Simulation summary

LDA on r²SCAN+rVV10 geometries run on Pca2_1 HfO₂ (100) slab in vacuum (6 cation layers), clean 1×2 slab, polar direction c, 1 V_O and 2 substitutional Dy on Hf sites per 51 Å² cell, dopants in cation layer 1 (surface) (remark: the same calculation in r2SCAN+rVV10 missed its lab check; the doped film is only metastable; the doped film is only metastable with the dopants in the middle; includes a rearrangement of a face with the dopants in the middle) finished: Dy segregation energy relative to the film centre, negative when favourable = -0.641 eV per Dy